Calculated properties

formula & space group & case & theory & S (900 K, doping 1e+18 cm⁻³) [uV/K] & S (900 K, doping 1e+19 cm⁻³) [uV/K] & S (900 K, doping 1e+20 cm⁻³) [uV/K] & S (900 K, doping 1e+21 cm⁻³) [uV/K] \\
\hline
BaSrZr2O6 & Cmmm & holes & HSE06+SOC & 843 & 644 & 447 & 255 \\